{"compound": "Co-Ni-Al compound CoNiAl2", "space_group": "P4/mmm", "system": "Ru-on-Co substitution (Ru_Co), on 1 of 8 sublattice sites", "method": "DFT-PBEsol", "cell length a [Å]": 2.850, "unit-cell parameter c [Å]": 5.729, "average bond length at the dopant site (8 nearest neighbors) [Å]": 2.496, "relative change in mean atomic volume [%]": 1.137}
{"compound": "thorium dioxide", "space_group": "I4/mmm", "system": "Cl-on-O substitution (Cl_O), biaxial ε∥ = -2% on (001), doping level 1/16", "method": "DFT-PBEsol", "net spin magnetic moment per cell [μB]": 1, "maximum site-projected spin moment [μB]": 0.038}
{"compound": "Ge3Hf3N8", "space_group": "C2", "method": "PET-MAD-S 1.6+D3(BJ) (machine-learned potential)", "formation energy from the elements [eV/atom]": -0.96}
{"compound": "Ga3P2As", "space_group": "Imm2", "system": "(010) surface, 17.8 Å film", "method": "RPBE", "computed minimum direct band gap [eV]": 1.136}
{"compound": "beta-NaFeO2-type zinc germanium nitride", "expt.": "band gap = 3.4 eV (photoluminescence)", "method": "PBE0@PBE", "computed Eg [eV]": 3.95}
{"compound": "In", "space_group": "Fm-3m", "method": "DFT-PBE", "cell length a [Å]": 4.782}
{"compound": "(110)-oriented fluorite-type lutetium dihydride surface", "system": "film thickness 14.2 Å", "method": "DFT-PBEsol", "remark": "doubtful: it includes the strain energy of another functional's geometry", "surface energy σ [J m⁻²]": 1.39}
{"compound": "(001)-oriented tetragonal rutile vanadium dioxide surface", "system": "film thickness 7.0 Å", "method": "DFT-r2SCAN", "remark": "doubtful: it includes the strain energy of another functional's geometry", "surface energy σ [J m⁻²]": 1.65}
{"compound": "(11-20)-oriented CdSiNSb surface", "space_group": "P3m1", "system": "film thickness 3.9 Å", "method": "DFT-PBEsol", "computed minimum direct band gap [eV]": 1.765}
{"compound": "yttrium scandium nitride Y2Sc3N5", "space_group": "R-3m", "system": "neutral Sc vacancy (V_Sc) (site 1 of 2), 30-atom cell, chemical potentials of the pure elements", "method": "DFT (LDA)", "formation enthalpy [eV]": 10.30}
{"compound": "In2GaN3", "space_group": "P3m1", "system": "neutral H interstitial, 36-atom cell, from the pure elements", "method": "DFT-PBE", "remark": "doubtful: it includes the strain energy of another functional's geometry", "formation enthalpy [eV]": 1.29}
{"compound": "ordered AlIn0.5Ga0.5O3", "space_group": "R3", "system": "neutral O vacancy (V_O) (3-fold site), 40-atom cell, chemical potentials of the pure elements", "method": "MACE-MPA-0 (machine-learned potential)", "formation enthalpy [eV]": 6.07}
{"compound": "ordered Mg0.5Zn0.5O", "space_group": "Cm", "system": "N-on-O substitution (N_O) (site 5 of 6), doped with 8.33% nitrogen", "method": "DFT-PBE", "net spin magnetic moment per cell [μB]": 0.999, "maximum site-projected spin moment [μB]": 0.489}
{"compound": "gallium aluminum nitride Ga5AlN6", "space_group": "P31m", "system": "(10-10) surface, film thickness 14.3 Å", "method": "DFT-r2SCAN", "electron affinity χ [eV]": 3.63}
{"compound": "Ru2Rh", "space_group": "Cmcm", "method": "DFT-r2SCAN", "remark": "doubtful: it includes the strain energy of another functional's geometry", "formation energy from the elements [eV/atom]": 0.00}
{"compound": "ordered In0.5Ga0.25Al0.25Sb0.75As0.25", "space_group": "Pm", "method": "PET-OMAD-S (machine-learned potential)", "B0 [GPa]": 48}
{"compound": "(010)-oriented PdSeS surface", "space_group": "Pca21", "system": "film thickness 17.6 Å", "method": "DFT-HSE06", "E_vac − E_VBM [eV]": 4.83}
{"compound": "GeBi2Te4", "space_group": "R-3m", "expt.": "band gap = 0.19 eV (trigonal)", "method": "rev-vdW-DF2", "computed largest Eg near the Fermi energy [eV]": 0.508, "computed gap between the highest occupied and lowest unoccupied levels [eV]": 0.508}
{"compound": "ordered K0.5Na0.5Ta0.5Nb0.5O3", "space_group": "F-43m", "method": "DFT-PBE", "V/N [Å³/atom]": 12.8}
{"compound": "(11-20)-oriented AlBN2 surface", "space_group": "P3m1", "system": "film thickness 4.3 Å", "method": "DFT-r2SCAN", "surface energy σ [J m⁻²]": 1.62}
{"compound": "yttrium orthoaluminate", "space_group": "Imma", "system": "Zr-on-Y substitution (Zr_Y), on 1 of 8 sublattice sites", "method": "DFT-r2SCAN", "net spin magnetic moment per cell [μB]": 1, "maximum site-projected spin moment [μB]": 0.670}
{"compound": "Mo3TaS6Te2", "space_group": "P-6m2", "system": "neutral S vacancy (V_S) (site 2 of 3), 36-atom cell, chemical potentials of the pure elements", "method": "PBE+D3(BJ)", "formation enthalpy [eV]": 3.28}
{"compound": "HfTi5N6", "space_group": "P-1", "system": "O substituting for N (next to 2 Hf and 4 Ti), 1 in 12", "method": "DFT-PBEsol", "electronic density of states near the Fermi level (within about 0.4 eV) [states/eV per atom]": 0.405}
{"compound": "hafnium titanium carbide Hf2TiC3", "space_group": "P-3m1", "system": "(10-10) surface, film thickness 11.1 Å", "method": "DFT-PBEsol", "surface energy σ [J m⁻²]": 4.15}
{"compound": "(001)-oriented lead selenite surface", "space_group": "P21/m", "system": "film thickness 19.2 Å", "method": "DFT (LDA)", "electron affinity χ [eV]": 3.11}
{"compound": "(001)-oriented rutile chromium dioxide surface", "system": "film thickness 7.2 Å", "method": "DFT-PBEsol", "remark": "doubtful", "electronic density of states near the Fermi level (within about 0.2 eV) [states/eV per atom]": 0.167, "maximum site-projected spin moment [μB]": 1.974}
{"compound": "alpha-bismuth triborate", "space_group": "C2", "system": "neutral O vacancy (V_O) (site 2 of 3), cell size N_atoms = 30", "method": "DFT-r2SCAN", "remark": "doubtful: the result may have an error that comes from the set-up or the analysis", "average outward displacement of the defect's nearest neighbors [Å]": -0.086}
{"compound": "ordered Hf0.25Ti0.25Zr0.5O2", "space_group": "P-42m", "system": "neutral Zr vacancy (V_Zr), 24-atom cell, chemical potentials of the pure elements", "method": "SevenNet-0 (machine-learned potential)", "formation enthalpy [eV]": 15.55}
{"compound": "Co-Pt compound CoPt", "system": "(001)-cut slab, ~9 Å thick ({311} of the parent cubic lattice), outermost Pt replaced by Pd", "method": "DFT-PBEsol", "average nearest-neighbor distance [Å]": 2.513, "z_max − z_min of the atomic positions [Å]": 7.378, "distance from a substituent to the closest unsubstituted atom of the slab [Å]": 2.525}
{"compound": "Sc-V-Al compound ScVAl2", "space_group": "Pmmm", "system": "(110) surface, film thickness 6.9 Å", "method": "DFT-PBEsol", "computed Eg [eV]": 0.00}
{"compound": "Pt2PdTiSi3Ge", "space_group": "Pm", "method": "DFT-PBE", "electronic density of states near the Fermi level (within about 0.4 eV) [states/eV per atom]": 0.484}
{"compound": "ordered In0.25Ga0.25Al0.5N", "space_group": "Pm", "method": "DFT-PBE", "computed largest Eg near the Fermi energy [eV]": 1.579, "computed gap between the highest occupied and lowest unoccupied levels [eV]": 1.579}